Computed values

[r2SCAN+D3(BJ)] TaTe2 (P-6m2, #187), free-standing 2D crystal, 2-layer slab: electronic DOS in a window of about ±0.2 eV centered on the Fermi energy = 0.855 states/eV per atom
[LDA] ordered LaIn0.5Ga0.5 (110) (P4/mmm, #123), 10.7 Å thick: electronic DOS in a window of about ±0.2 eV centered on the Fermi energy = 0.993 states/eV per atom
[LDA] Mg2Zr2Ti (110) (I4/mmm, #139), 8.5 Å thick: electronic DOS in a window of about ±0.2 eV centered on the Fermi energy = 1.282 states/eV per atom
[HSE06] Ag4Sn (110) (I4/m, #87), 13.8 Å thick: electronic DOS in a window of about ±0.2 eV centered on the Fermi energy = 0.262 states/eV per atom